DFT results

Q: What does HSE06 give for C12H18Co3N4O18 in P-1?
A: The calculated energy gap is 3.03 eV.

Task: estimate the r2SCAN result for NiPt3B2 in C2/m.
Answer: calculated energy gap 0.00 eV

Task: estimate the HSE06 result for HoO(NO3) in Pcca (remark: 4f levels left out).
Answer: calculated energy gap 4.49 eV

Q: What does HSE06 give for YZnB5O10 in P21/c?
A: The calculated energy gap is 7.27 eV.

Q: What does HSE06 give for AcRhTeO6 in P312?
A: The calculated energy gap is 3.77 eV.

Task: estimate the r2SCAN+rVV10 result for Ca2Bi3 in Pnna.
Answer: calculated energy gap 0.00 eV

Q: What does r2SCAN give for Sc2ZrIr3 in Cmmm?
A: The calculated energy gap is 0.00 eV.

Q: What does HSE06 give for tricalcium uranate (Ca3UO6) in R-3?
A: The calculated energy gap is 4.16 eV.

Q: What does HSE06 give for CsYScI6 in C2?
A: The calculated energy gap is 1.58 eV.

Task: estimate the HSE06 result for RaY2CoO5 in Immm.
Answer: calculated energy gap 3.53 eV

Q: What does HSE06 give for FrNaAg2Po2 in P-3m1?
A: The calculated energy gap is 0.47 eV.

Q: What does HSE06 give for KGaThBr6 in P-31c?
A: The calculated energy gap is 4.50 eV.